| compound | space group | system | functional | remark | result |
|---|---|---|---|---|---|
| RuIr3 | Pmmm | - | TM | - | volume 13.9 Å³/atom |
| orthorhombic Nb5Ge | Cmmm, orthorhombic | - | SCAN+rVV10 | doubtful: it includes the strain energy of another functional's geometry | formation energy -0.21 eV/atom |
| rhombohedral CsIrS2 | R-3m, rhombohedral | - | DFT (PBEsol) | - | elastic constant C13 43.22 GPa; elastic constant C33 99.77 GPa; elastic constant C44 40.14 GPa; Poisson's ratio (Hill average) 0.257; longitudinal speed of sound in a polycrystal 4.299 km/s; transverse speed of sound in a polycrystal 2.458 km/s |
| orthorhombic Mo3TiC4 | Cmmm, orthorhombic | - | optB86b-vdW | - | density of states within about 0.2 eV of the Fermi level 0.516 states/eV per atom |
| rhombohedral Hf2Cr3Pt | R-3m, rhombohedral | - | RPA@r2SCAN | - | formation energy -0.35 eV/atom |
| trigonal BaPbBO3Br | P3, trigonal | +1.2% biaxial strain in the (0001) plane | HSE06 hybrid DFT | - | calculated smallest direct gap 5.248 eV |
| tetragonal MgMoCu2 | P4/mmm, tetragonal | - | BLYP | - | density of states within about 0.2 eV of the Fermi level 0.481 states/eV per atom; mean Fermi velocity 5.462 10⁵ m/s |
| tetragonal BaFe2PAs | I4mm, tetragonal | - | DFT (PBEsol) | without LO-TO splitting | highest zone-center phonon frequency 420 cm-1 |
| tetragonal RbIn2ClBr2 | I4/mmm, tetragonal | - | GW (G₀W₀@r2SCAN) | - | calculated band gap 3.13 eV |
| monoclinic SrZnSeO5 | C2/c, monoclinic | on the lattice of SrZnTeO5 | DFT (PBEsol) | - | lowest optical phonon at the zone centre (negative if imaginary) -172.7 cm⁻¹ |
| Cd2Si3GeO10 | P-1 | - | DFT (PBEsol) | - | volume 10.4 Å³/atom |
| LaIrC2 | Cmcm | - | SCAN | doubtful: it includes the strain energy of another functional's geometry | formation energy -0.43 eV/atom |
| orthorhombic nickel monosilicide | Pmmn, orthorhombic | - | PBEsol+DMFT | - | largest lasting moment of a d shell in the paramagnet 0.000 μB; largest instantaneous moment of a d shell 0.971 μB; mass enhancement of the quasiparticles 1.134 |
| tetragonal Ca3LaFe4C4 | I4mm, tetragonal | - | HSEsol | - | volume 16.0 Å³/atom |
| InGa2P3 | I-4m2 | at 8 GPa | DFT (PBEsol) | - | lowest optical phonon at the zone centre (negative if imaginary) 60.42 cm⁻¹; mean lattice thermal conductivity at 300 K 34.45 W/(m K); lattice thermal conductivity across the c axis at 300 K 39.72 W/(m K); mean lattice thermal conductivity at 300 K with a single isotope of each element 35.64 W/(m K) |
| orthorhombic Ag2Si | Immm, orthorhombic | - | DFT (PBEsol) | - | lowest optical phonon at the zone centre (negative if imaginary) 82.28 cm⁻¹ |